According to DFT-PBEsol, orthorhombic ordered In0.2Ga0.8As0.8P0.2 [Imm2, #44] (remark: without LO-TO splitting) has an ω_max(Γ) of 341 cm⁻¹.
According to DFT (r2SCAN), chalcopyrite Ga0.5Al0.5As [I-42d, #122] has a lowest optical-branch frequency at the BZ center (negative for an imaginary mode) of 91.07 cm⁻¹, a lattice thermal conductivity at 300 K, averaged over x, y and z of 39.27 W/m-K, an in-plane (⊥ c) lattice thermal conductivity at 300 K of 39.24 W/m-K and an average κL at 300 K (isotopically pure) of 39.83 W/m-K. Experiment gives Ga0.5Al0.5As (alloy, F-43m) a thermal conductivity of 11 W/(m K) (alloy).
At the DFT-PBEsol level, trigonal Nb5MoC3N3 [P3m1, #156] shows a near-Fermi-level density of states (DOS, window half-width ≈ 0.4 eV) of 0.377 states/eV per atom, a modulus of rigidity (Hill average) of 182.6 GPa, an E_VRH of 463.0 GPa, a stiffness matrix element C11 of 596.3 GPa, a stiffness matrix element C12 of 206.2 GPa and a stiffness matrix element C13 of 184.5 GPa.
At the GAM level, rhombohedral ScCd3AlO6 [R3m, #160] shows an average electron effective mass of 0.30 m0.